First-principles data

crystal, symmetry, case, method, remark, magnetization M [Bohr magnetons per atom]
cubic CoIr3Ga4, Im-3m, -, BEEF-vdW, -, 0.1
cubic KFeO3, Pm-3m, ↑↑↓ spin order, mBEEF, -, 0.4
tetragonal HfFe2Pd9, P4/mmm, under biaxial strain of +2% in the (110) plane, r2SCAN meta-GGA, -, 0.7
orthorhombic Zr2Fe8SiGe3, Amm2, magnetic ordering: ferromagnetic, DFT-LDA, -, 0.7
wurtzite MnTe, P63mc, -1% biaxial strain in the (10-10) plane, LAK, not the ground state, 2.5
cubic BaSrCrSnO6, F-43m, -, GAM, -, 0.2
hexagonal MoMnGe, P-62m, -, DFT-LDA, -, 0.5
orthorhombic Cs2CuMnI5Cl, Fmm2, "spin spiral, turn angle 120°", HSE06 hybrid DFT, -, 0.0
O, P41212, -, optB86b-vdW, -, 1.0
triclinic NiTa2Cl12, P-1, uniaxial strain ε = -2.4% along [100], DFT-LDA, -, 0.1
Hf2FeN, P63/mmc, -, PBEsol+SOC, -, 0.2
Sr3Ru2O7, I4/mmm, -0.8% biaxial strain in the (001) plane, r2SCAN meta-GGA, -, 0.3